Simulation summary

compound, system, method, remark, result
a bilayer of α-In2Se3 (fourfold side down) on α-In2Se3 (fourfold side up) in AcBbA BaAcB stacking, "sites lettered from the bottom, anions in capitals", r²SCAN+rVV10, not checked against measurements, vdW gap d_vdW (atomic plane to atomic plane) 3.166 Å; interlayer shear mode (SM) frequency for rigid layers 11.4 cm-1; rigid-layer LBM frequency 21.8 cm-1
3R-stacked bilayer MoS2 (AbA BcB), "biaxial strain of +4%, stacking sequence read from the bottom up, capital letters denote anions", rev-vdW-DF2, not checked against measurements; sensitive to the choice of valence shells, vdW gap d_vdW (atomic plane to atomic plane) 2.958 Å
3R-stacked bilayer WS2 (AbA BcB), "biaxial strain of +4%, stacking sequence read from the bottom up, capital letters denote anions", r²SCAN+rVV10, not checked against measurements, vdW gap d_vdW (atomic plane to atomic plane) 3.083 Å; electrostatic potential offset between vacuum plateaus (top minus bottom) -65.4 mV; interlayer shear mode (SM) frequency for rigid layers 17.3 cm-1; rigid-layer LBM frequency 29.6 cm-1; energy separation of the two uppermost valence bands at the K point 72 meV; V_top − V_bottom (mean electrostatic potential at each layer's atoms) -65.5 mV
an antiparallel bilayer of HfS2 in AbC AcB stacking, "at +2% biaxial strain, sites lettered from the bottom, anions in capitals", DFT (LDA), not checked against measurements, vdW gap d_vdW (atomic plane to atomic plane) 2.901 Å; electrostatic potential offset between vacuum plateaus (top minus bottom) 40.8 mV; interlayer shear mode (SM) frequency for rigid layers 13.1 cm-1; rigid-layer LBM frequency 32.2 cm-1; V_top − V_bottom (mean electrostatic potential at each layer's atoms) 30.3 mV